First-principles data

According to r²SCAN, Mg5CdZn2O8 (space group P4/mmm) (at 2.5 GPa) has a calculated VBM–CBM gap of 1.6 eV.

At the LDA level, chalcopyrite AgGaS2 (space group I-42d) (+3% biaxial strain in the (110) plane) shows a calculated VBM–CBM gap of 0.7 eV. Experimentally, unstrained AgGaS2 (chalcopyrite, I-42d) has a band gap of 2.73 eV (300 K).

At the GW (G0W0 from PBEsol) level, trigonal ordered AlAs₀.₂₅P₀.₇₅ (space group No. 156) shows a calculated VBM–CBM gap of 2.4 eV.

At the evGW@r2SCAN level, monoclinic ordered In₀.₅Ga₁.₅Se₂Te (space group No. 8) shows a calculated VBM–CBM gap of 1.9 eV.

At the DD-RSH-CAM level, Rb4ClBr3 (space group Pm-3m) shows a calculated VBM–CBM gap of 7.9 eV.

According to DD-RSH-CAM, orthorhombic CsBi₂F₇ (space group No. 65) (+1.5% [001] uniaxial strain) has a calculated VBM–CBM gap of 7.1 eV.

At the HSE level, orthorhombic ordered Cd₀.₂Hg₀.₆Zn₀.₂Se (space group No. 44) shows a calculated VBM–CBM gap of 0.5 eV.

At the r2SCAN+SOC level, tetragonal Lu₄Ir₂AgAuC₂ (space group No. 139) ([100]–[001] shear strain: +1.12%) shows a calculated VBM–CBM gap of 0.0 eV.